First-principles data

We ran r2SCAN on the Al_Ru substitution at the CSL Σ9 (221)[1-10] symmetric tilt boundary in RuAl (CsCl structure) (substituting on the most open Ru site, one antisite atom per 0.80 nm²) (remark: not checked against measurements) and found that its solute binding energy relative to a substitutional site in bulk RuAl, negative if bound is 0.33 eV. When Al-site Cl at the commensurate RuAl(110)/TiN(111) heterointerface, N-terminated on the TiN side (area per solute 1.64 nm², supercell with 13:21 surface cells, rotation angle 11.3°, in-plane strains in TiN of 1.7% and -1.2%) is calculated with RPBE (remark: not checked against measurements; an idealized interface, with no sites tried inside the TiN), the minimum segregation energy over all sites, relative to a substitutional site in bulk RuAl (negative if bound) is -1.30 eV.